Calculated properties

According to r2SCAN shifted to the HSE06 gap with spin–orbit coupling, CsYTe2 (space group R-3m) has a computed onset above band gap of 0.90 eV, an onset of direct absorption at 10 per μm of 2.71 eV, a direct absorption at 589 nm of 0.00 per μm and an efficiency of an ideal solar cell 0.5 μm thick by direct absorption of 6.9 %.